Calculated properties

Formula; Space group; System; Theory; Electron affinity [eV]
GeSiO4; Cmmm; (010) surface, 9.2 Å film; DFT (PBE); 5.99
Pb3SSe2; No. 71; (010) facet, 6.0 Å thick film; DFT (PBEsol); 3.17